Simulation summary

We ran DFT (PBEsol) on CaFeSi2 (space group Cmcm) (at 5 GPa) and found that its DOS near E_F (about ±0.2 eV) is 0.738 states/eV per atom and its largest local magnetic moment (spin contribution) is 0.413 Bohr magnetons.
When ordered ZrGa₀.₇₅Al₀.₂₅ (space group Pmm2) is calculated with MS-B86bl, the DOS near E_F (about ±0.2 eV) is 0.635 states/eV per atom.